Within HSE06 hybrid DFT, Nb2Mn3Ge (space group R-3m) (remark: doubtful) is found to have a formation energy of 0.06 eV per atom.

Cl2 F1 Lu1 (space group C2/c) was studied in DFT-LDA (remark: doubtful: it includes the strain energy of another functional's geometry), where its formation energy equals -3.04 eV per atom.